Calculated properties

triclinic BaCa2AgF8 (barium calcium silver fluoride) in #2 by r2SCAN shifted to the HSE06 gap => direct absorption edge (α = 1 μm⁻¹) 3.35 eV, theoretical absorption edge offset above Eg 0.36 eV, direct absorption edge (α = 10 μm⁻¹) 4.69 eV, absorption coefficient at 589 nm from direct transitions 0.00 per μm, maximum theoretical PV efficiency for a 0.5-micrometer-thick absorber (direct absorption only) 1.3 %
SiCCl3F3 in C2/m by r2SCAN+rVV10 shifted to the HSE06 gap => direct absorption edge (α = 1 μm⁻¹) 7.87 eV, theoretical absorption edge offset above Eg 0.15 eV, direct absorption edge (α = 10 μm⁻¹) 8.07 eV, absorption coefficient at 589 nm from direct transitions 0.00 per μm, maximum theoretical PV efficiency for a 0.5-micrometer-thick absorber (direct absorption only) 0.0 %
tetragonal silver tetraiodozincate in #121 by r2SCAN+rVV10 shifted to the HSE06 gap => direct absorption edge (α = 1 μm⁻¹) 3.21 eV, theoretical absorption edge offset above Eg 0.04 eV, direct absorption edge (α = 10 μm⁻¹) 4.22 eV, absorption coefficient at 589 nm from direct transitions 0.00 per μm, maximum theoretical PV efficiency for a 0.5-micrometer-thick absorber (direct absorption only) 2.6 %
monoclinic Cs3Pu(PO4)2 in #12 by r2SCAN shifted to the HSE06 gap => direct absorption edge (α = 1 μm⁻¹) 4.15 eV, theoretical absorption edge offset above Eg 0.36 eV, direct absorption edge (α = 10 μm⁻¹) 6.45 eV, absorption coefficient at 589 nm from direct transitions 0.00 per μm, maximum theoretical PV efficiency for a 0.5-micrometer-thick absorber (direct absorption only) 0.0 %
trigonal neodymium oxysulfide in #164 by r2SCAN shifted to the HSE06 gap (remark: 4f levels left out) => direct absorption edge (α = 1 μm⁻¹) 4.75 eV, theoretical absorption edge offset above Eg 0.82 eV, direct absorption edge (α = 10 μm⁻¹) 5.11 eV, absorption coefficient at 589 nm from direct transitions 0.00 per μm, maximum theoretical PV efficiency for a 0.5-micrometer-thick absorber (direct absorption only) 0.0 %
orthorhombic ordered Ba0.75Ca0.25Se in #65 by r2SCAN+rVV10 shifted to the HSE06 gap => direct absorption edge (α = 1 μm⁻¹) 2.97 eV, theoretical absorption edge offset above Eg 0.24 eV, direct absorption edge (α = 10 μm⁻¹) 3.39 eV, absorption coefficient at 589 nm from direct transitions 0.00 per μm, maximum theoretical PV efficiency for a 0.5-micrometer-thick absorber (direct absorption only) 5.0 %
triclinic RbMnO2 (rubidium manganese oxide) in #2 by r2SCAN+U shifted to the HSE06 gap => direct absorption edge (α = 1 μm⁻¹) 3.92 eV, theoretical absorption edge offset above Eg 0.16 eV, direct absorption edge (α = 10 μm⁻¹) 4.39 eV, absorption coefficient at 589 nm from direct transitions 0.00 per μm, maximum theoretical PV efficiency for a 0.5-micrometer-thick absorber (direct absorption only) 0.1 %
tetragonal potassium zinc pyrophosphate in #136 by r2SCAN shifted to the HSE06 gap => direct absorption edge (α = 1 μm⁻¹) 6.94 eV, theoretical absorption edge offset above Eg 0.68 eV, direct absorption edge (α = 10 μm⁻¹) 7.91 eV, absorption coefficient at 589 nm from direct transitions 0.00 per μm, maximum theoretical PV efficiency for a 0.5-micrometer-thick absorber (direct absorption only) 0.0 %
monoclinic CaMnInBr5 (calcium manganese indium bromide) in #15 by r2SCAN+U+rVV10 shifted to the HSE06 gap => direct absorption edge (α = 1 μm⁻¹) 4.32 eV, theoretical absorption edge offset above Eg 0.23 eV, direct absorption edge (α = 10 μm⁻¹) 4.50 eV, absorption coefficient at 589 nm from direct transitions 0.00 per μm, maximum theoretical PV efficiency for a 0.5-micrometer-thick absorber (direct absorption only) 0.0 %
trigonal YAgCdCl6 (yttrium silver cadmium chloride) in #163 by r2SCAN+rVV10 shifted to the HSE06 gap => direct absorption edge (α = 1 μm⁻¹) 4.82 eV, theoretical absorption edge offset above Eg 0.52 eV, direct absorption edge (α = 10 μm⁻¹) 5.27 eV, absorption coefficient at 589 nm from direct transitions 0.00 per μm, maximum theoretical PV efficiency for a 0.5-micrometer-thick absorber (direct absorption only) 0.0 %
Ni7(TeO3)6Cl2 in R-3 by r2SCAN+U shifted to the HSE06 gap => direct absorption edge (α = 1 μm⁻¹) 4.45 eV, theoretical absorption edge offset above Eg 0.13 eV, direct absorption edge (α = 10 μm⁻¹) 4.98 eV, absorption coefficient at 589 nm from direct transitions 0.00 per μm, maximum theoretical PV efficiency for a 0.5-micrometer-thick absorber (direct absorption only) 0.0 %
monoclinic barium zinc orthosilicate in #8 by r2SCAN shifted to the HSE06 gap => direct absorption edge (α = 1 μm⁻¹) 6.00 eV, theoretical absorption edge offset above Eg 0.57 eV, direct absorption edge (α = 10 μm⁻¹) 6.88 eV, absorption coefficient at 589 nm from direct transitions 0.00 per μm, maximum theoretical PV efficiency for a 0.5-micrometer-thick absorber (direct absorption only) 0.0 %
monoclinic Zn2(O2)F4 in #8 by r2SCAN+rVV10 shifted to the HSE06 gap => direct absorption edge (α = 1 μm⁻¹) 4.82 eV, theoretical absorption edge offset above Eg 0.18 eV, direct absorption edge (α = 10 μm⁻¹) 5.14 eV, absorption coefficient at 589 nm from direct transitions 0.00 per μm, maximum theoretical PV efficiency for a 0.5-micrometer-thick absorber (direct absorption only) 0.0 %
orthorhombic CsYMnS3 (cesium yttrium manganese sulfide) in #63 by r2SCAN+rVV10 shifted to the HSE06 gap => direct absorption edge (α = 1 μm⁻¹) 3.34 eV, theoretical absorption edge offset above Eg 0.20 eV, direct absorption edge (α = 10 μm⁻¹) 3.84 eV, absorption coefficient at 589 nm from direct transitions 0.00 per μm, maximum theoretical PV efficiency for a 0.5-micrometer-thick absorber (direct absorption only) 2.0 %
monoclinic La2GeS5 in #14 by r2SCAN shifted to the HSE06 gap => direct absorption edge (α = 1 μm⁻¹) 3.24 eV, theoretical absorption edge offset above Eg 0.23 eV, direct absorption edge (α = 10 μm⁻¹) 3.70 eV, absorption coefficient at 589 nm from direct transitions 0.00 per μm, maximum theoretical PV efficiency for a 0.5-micrometer-thick absorber (direct absorption only) 2.4 %
orthorhombic SiSF2 in #52 by r2SCAN+rVV10 shifted to the HSE06 gap => direct absorption edge (α = 1 μm⁻¹) 5.90 eV, theoretical absorption edge offset above Eg 0.57 eV, direct absorption edge (α = 10 μm⁻¹) 6.22 eV, absorption coefficient at 589 nm from direct transitions 0.00 per μm, maximum theoretical PV efficiency for a 0.5-micrometer-thick absorber (direct absorption only) 0.0 %
beta-titanium hydrogen phosphate by r2SCAN+rVV10 shifted to the HSE06 gap => direct absorption edge (α = 1 μm⁻¹) 4.73 eV, theoretical absorption edge offset above Eg 0.11 eV, direct absorption edge (α = 10 μm⁻¹) 4.88 eV, absorption coefficient at 589 nm from direct transitions 0.00 per μm, maximum theoretical PV efficiency for a 0.5-micrometer-thick absorber (direct absorption only) 0.0 %
trigonal Ba2MgH6 (barium magnesium hydride) in #164 by r2SCAN shifted to the HSE06 gap => direct absorption edge (α = 1 μm⁻¹) 4.04 eV, theoretical absorption edge offset above Eg 0.16 eV, direct absorption edge (α = 10 μm⁻¹) 4.52 eV, absorption coefficient at 589 nm from direct transitions 0.00 per μm, maximum theoretical PV efficiency for a 0.5-micrometer-thick absorber (direct absorption only) 0.0 %
β-zinc phosphate by r2SCAN shifted to the HSE06 gap => direct absorption edge (α = 1 μm⁻¹) 6.46 eV, theoretical absorption edge offset above Eg 0.95 eV, direct absorption edge (α = 10 μm⁻¹) 7.28 eV, absorption coefficient at 589 nm from direct transitions 0.00 per μm, maximum theoretical PV efficiency for a 0.5-micrometer-thick absorber (direct absorption only) 0.0 %
monoclinic Cs2SiB4S9 in #5 by r2SCAN+rVV10 shifted to the HSE06 gap => direct absorption edge (α = 1 μm⁻¹) 3.56 eV, theoretical absorption edge offset above Eg 0.22 eV, direct absorption edge (α = 10 μm⁻¹) 4.41 eV, absorption coefficient at 589 nm from direct transitions 0.00 per μm, maximum theoretical PV efficiency for a 0.5-micrometer-thick absorber (direct absorption only) 0.9 %
RbLiLa2O4 in Cmcm by r2SCAN shifted to the HSE06 gap => direct absorption edge (α = 1 μm⁻¹) 5.04 eV, theoretical absorption edge offset above Eg 0.37 eV, direct absorption edge (α = 10 μm⁻¹) 5.87 eV, absorption coefficient at 589 nm from direct transitions 0.00 per μm, maximum theoretical PV efficiency for a 0.5-micrometer-thick absorber (direct absorption only) 0.0 %
trigonal In3OCl7 in #156 by r2SCAN+rVV10 shifted to the HSE06 gap => direct absorption edge (α = 1 μm⁻¹) 4.33 eV, theoretical absorption edge offset above Eg 0.12 eV, direct absorption edge (α = 10 μm⁻¹) 5.18 eV, absorption coefficient at 589 nm from direct transitions 0.00 per μm, maximum theoretical PV efficiency for a 0.5-micrometer-thick absorber (direct absorption only) 0.0 %
As2O2Cl6 in P21/c by r2SCAN+rVV10 shifted to the HSE06 gap => direct absorption edge (α = 1 μm⁻¹) 4.23 eV, theoretical absorption edge offset above Eg 0.15 eV, direct absorption edge (α = 10 μm⁻¹) 4.42 eV, absorption coefficient at 589 nm from direct transitions 0.00 per μm, maximum theoretical PV efficiency for a 0.5-micrometer-thick absorber (direct absorption only) 0.0 %
trigonal SrTiTeO6 in #149 by r2SCAN shifted to the HSE06 gap => direct absorption edge (α = 1 μm⁻¹) 4.84 eV, theoretical absorption edge offset above Eg 0.54 eV, direct absorption edge (α = 10 μm⁻¹) 5.21 eV, absorption coefficient at 589 nm from direct transitions 0.00 per μm, maximum theoretical PV efficiency for a 0.5-micrometer-thick absorber (direct absorption only) 0.0 %
monoclinic Mn2Si2O7 in #12 by r2SCAN+U shifted to the HSE06 gap => direct absorption edge (α = 1 μm⁻¹) 3.58 eV, theoretical absorption edge offset above Eg 0.11 eV, direct absorption edge (α = 10 μm⁻¹) 3.99 eV, absorption coefficient at 589 nm from direct transitions 0.00 per μm, maximum theoretical PV efficiency for a 0.5-micrometer-thick absorber (direct absorption only) 0.9 %
monoclinic SrScH5 (strontium scandium hydride) in #15 by r2SCAN shifted to the HSE06 gap => direct absorption edge (α = 1 μm⁻¹) 3.95 eV, theoretical absorption edge offset above Eg 1.38 eV, direct absorption edge (α = 10 μm⁻¹) 4.39 eV, absorption coefficient at 589 nm from direct transitions 0.00 per μm, maximum theoretical PV efficiency for a 0.5-micrometer-thick absorber (direct absorption only) 0.5 %
monoclinic MgH4S2Cl2 in #12 by r2SCAN+rVV10 shifted to the HSE06 gap => direct absorption edge (α = 1 μm⁻¹) 5.76 eV, theoretical absorption edge offset above Eg 0.91 eV, direct absorption edge (α = 10 μm⁻¹) 6.77 eV, absorption coefficient at 589 nm from direct transitions 0.00 per μm, maximum theoretical PV efficiency for a 0.5-micrometer-thick absorber (direct absorption only) 0.0 %
monoclinic Ag3RhF6 (silver rhodium fluoride) in #14 by r2SCAN shifted to the HSE06 gap => direct absorption edge (α = 1 μm⁻¹) 3.89 eV, theoretical absorption edge offset above Eg 0.87 eV, direct absorption edge (α = 10 μm⁻¹) 4.37 eV, absorption coefficient at 589 nm from direct transitions 0.00 per μm, maximum theoretical PV efficiency for a 0.5-micrometer-thick absorber (direct absorption only) 0.5 %
monoclinic AgAlGe2O6 in #15 by r2SCAN shifted to the HSE06 gap => direct absorption edge (α = 1 μm⁻¹) 4.47 eV, theoretical absorption edge offset above Eg 1.23 eV, direct absorption edge (α = 10 μm⁻¹) 6.03 eV, absorption coefficient at 589 nm from direct transitions 0.00 per μm, maximum theoretical PV efficiency for a 0.5-micrometer-thick absorber (direct absorption only) 0.2 %
monoclinic C16H24Cl4N2Pd in #5 by r2SCAN+rVV10 shifted to the HSE06 gap => direct absorption edge (α = 1 μm⁻¹) 4.54 eV, theoretical absorption edge offset above Eg 1.08 eV, direct absorption edge (α = 10 μm⁻¹) 5.00 eV, absorption coefficient at 589 nm from direct transitions 0.00 per μm, maximum theoretical PV efficiency for a 0.5-micrometer-thick absorber (direct absorption only) 0.3 %
triclinic K2TlAsF6 in #1 by r2SCAN shifted to the HSE06 gap => direct absorption edge (α = 1 μm⁻¹) 5.62 eV, theoretical absorption edge offset above Eg 0.43 eV, direct absorption edge (α = 10 μm⁻¹) 5.75 eV, absorption coefficient at 589 nm from direct transitions 0.00 per μm, maximum theoretical PV efficiency for a 0.5-micrometer-thick absorber (direct absorption only) 0.0 %
rhombohedral ordered MgTe0.75Se0.25 in #160 by r2SCAN+rVV10 shifted to the HSE06 gap => direct absorption edge (α = 1 μm⁻¹) 3.08 eV, theoretical absorption edge offset above Eg 0.24 eV, direct absorption edge (α = 10 μm⁻¹) 4.26 eV, absorption coefficient at 589 nm from direct transitions 0.00 per μm, maximum theoretical PV efficiency for a 0.5-micrometer-thick absorber (direct absorption only) 4.5 %